ordered Ga0.6Al0.4N (#119), substitutional Si impurity at the Ga site (site 2 of 2), 1 in every 15 substituted / SevenNet-0 (machine-learned potential) / ΔE_sub: -1.5 eV
S3SeSnZr (#156), substitutional Sb impurity at the Sn site, 1 in every 4 substituted / PET-OMat-S+D3(BJ) (machine-learned potential) / ΔE_sub: 1.0 eV
N4Ta3W (#187), substitutional Bi impurity at the Ta site (site 2 of 2), 1 in every 12 substituted / PET-MAD-S 1.6 (machine-learned potential) / ΔE_sub: 6.5 eV
ordered Mg2Sn0.5Ge0.5 (#123), substitutional Sb impurity at the Ge site, 1 in every 4 substituted / PBEsol / ΔE_sub: -0.1 eV